Computed values

## zinc-blende HgSe in F$\bar{4}$3m
HSEsol results
calculated band-gap energy: 0.00 eV
experimental value: band gap 0.0 eV (zero-gap material)

## Ag$_{7}$Cu in Cmmm
r2SCAN results
lowest zone-center optical phonon frequency (negative if imaginary): 59.38 1/cm

## Mg$_{2}$Cd$_{3}$ZnS$_{6}$ in P2/m
r2SCAN results
formation energy: -0.99 eV per atom

## LaTaO4 in P-4m2
SevenNet-0 (machine-learned potential) results
formation energy: -2.96 eV per atom